amorphous Hf₀.₅Lu₀.₃₉Si₀.₁₁O₀.₇₇N₀.₆₉ by r²SCAN+rVV10 (remark: a learned potential made the glass) → mass density 9.15 g/cm³
amorphous As25S75 by r²SCAN+rVV10 (remark: a learned potential made the glass) → mass density 2.62 g/cm³
amorphous ZnO-TeO₂ (molar ratio 16:84) by r²SCAN+rVV10 (remark: a learned potential made the glass) → mass density 5.509 g/cm³, elastic modulus 41.943 GPa, average cation coordination number 4.118, average bond length 1.970 Å, ΔE_form -1.148 eV/atom
Ni₄₆Co₃₈B₁₆ glass by DFT-r2SCAN (remark: a learned potential made the glass) → mass density 8.50 g/cm³
amorphous Ge44As8Se31Te17 by r²SCAN+rVV10 (remark: a learned potential made the glass) → mass density 5.01 g/cm³
amorphous Te₃₉Ge₃₀Sb₁₉Sn₁₂ by r²SCAN+rVV10 (remark: a learned potential made the glass) → mass density 5.80 g/cm³
amorphous Hf41Al31Nb18Pb10 oxide by r²SCAN+rVV10 (remark: a learned potential made the glass) → mass density 6.826 g/cm³, elastic modulus 122.695 GPa, average cation coordination number 5.632, average bond length 2.050 Å, ΔE_form -3.228 eV/atom
amorphous SiO₂-B₂O₃-Al₂O₃-P₂O₅ (molar ratio 59.2:14.8:14.1:12) by r²SCAN+rVV10 (remark: a learned potential made the glass) → mass density 2.236 g/cm³, elastic modulus 55.026 GPa, average cation coordination number 3.860, average bond length 1.595 Å, ΔE_form -2.796 eV/atom